{"formula": "α-quartz SiO2", "sg": "P3221", "case": "interstitial O, charge +1, spin 1/2, about C1 symmetry, nucleus: O with 2 Si at 1.58 to 1.64 Å, 3.59 Å from the atom with the most spin", "xc": "HSE06", "principal ¹⁷O hyperfine value (smallest in size) [MHz]": 3.31, "principal ¹⁷O hyperfine value (middle in size) [MHz]": 3.52, "principal ¹⁷O hyperfine value (largest in size) [MHz]": -9.16, "core-polarization part of the isotropic ¹⁷O hyperfine coupling [MHz]": 3.16}